Q: What does r²SCAN on HSE06 geometries give for Ga on Al's site next to S on N's site in wurtzite AlN in P63mc (charge 0, spin 1/2, about Cs symmetry, nucleus: Al with 4 N at 1.86 to 1.91 Å, 3.31 Å from the atom with the most spin) (remark: the isotropic part lacks core polarization)?
A: The isotropic ²⁷Al hyperfine coupling a is 38.3 MHz and the axial ²⁷Al hyperfine coupling b (A∥ = a + 2b) is 1.67 MHz.

Q: What does r²SCAN on HSE06 geometries give for ruthenium in an interstitial position ($\mathrm{Ru_{i}}$) in alpha-alumina (charge +3, spin 1/2, about C1 symmetry, nucleus: Al with 6 O at 1.85 to 1.99 Å, 3.37 Å from the atom with the most spin, the lower in isotropic coupling's size of 2 such) (remark: the isotropic part lacks core polarization)?
A: The isotropic ²⁷Al hyperfine coupling a is 8.15 MHz and the axial ²⁷Al hyperfine coupling b (A∥ = a + 2b) is 1.25 MHz.